| Compound | Space group | Functional | Remark | top zone-centre optical mode [1/cm] |
|---|---|---|---|---|
| ZnTi(SO4)3 | R3c | r²SCAN | without LO-TO splitting | 1344 |